DFT results

RPA@PBEsol//r2SCAN+rVV10 predicts that H2O adsorbed on bare α-quartz SiO2(0001), closed by siloxane bridges (coverage 0.70 per nm², intact) (remark: not checked against measurements) has a ΔE_ads (negative means binding) of -0.13 eV.
HSE06-D3//r2SCAN+rVV10 gives atomic O adsorbed on fluorinated monoclinic ZrO2(-111), with 18.0 F per nm² (coverage 0.75 per nm²) (remark: not checked against measurements; the surface is metastable, as it has a lower form; a bond of the surface opens) a ΔE_ads (negative means binding) of -1.42 eV and a binding energy relative to ½ O2 (negative = more stable than ½ O2) of 1.30 eV.
optB88-vdW//rev-vdW-DF2 gives the HCHO/Pt(111) adsorption system (remark: the same calculation in rev-vdW-DF2 missed its lab check) a binding energy to the surface (negative if bound) of -0.66 eV and a formation energy taking CH4(g), H2O(g) and H2(g) as reference states of 1.60 eV.
RPBE//rev-vdW-DF2 gives O-precovered Ru(0001) (11.8 O per nm²) with adsorbed CH3OH (A = 1.02 nm²) (remark: the same calculation in rev-vdW-DF2 missed its lab check on clean surfaces) a binding energy to the surface (negative if bound) of 0.02 eV and a change in adsorption energy relative to the clean surface (positive = weaker binding) of 0.14 eV.
HSE06-D3//r2SCAN+rVV10 predicts that dicobalt hexacarbonyl tert-butylacetylene adsorbed on Si(100)-(2×1), with one OH and one H on each dimer, and every OH on the same side of the row (undissociated, 0.42 molecules/nm²) (remark: not checked against measurements) has a ΔE_ads (negative means binding) of -0.83 eV.
r2SCAN+rVV10//rev-vdW-DF2 gives CH3OH adsorbed on NiAl(110) exposing both Al and Ni atoms (remark: the same calculation in rev-vdW-DF2 missed its lab check) a binding energy to the surface (negative if bound) of -0.82 eV and a formation energy taking CH4(g), H2O(g) and H2(g) as reference states of 0.46 eV.
RPBE//rev-vdW-DF2 gives Mo(C6H6)2* on the Mo/N-terminated β-Mo2N(001) surface (remark: the same calculation in rev-vdW-DF2 missed its lab check) a binding energy to the surface (negative if bound) of 0.26 eV and a formation energy relative to Mo(s), CH4(g) and H2(g) of 16.11 eV.
RPA+rSE@PBEsol//r2SCAN+rVV10 gives CO adsorbed on the fluorinated m-HfO2(-111) surface with a surface F density of 18.3 nm⁻² (undissociated, 0.76 molecules/nm²) (remark: not checked against measurements; the surface is metastable, as it has a lower form) a ΔE_ads (negative means binding) of -0.38 eV.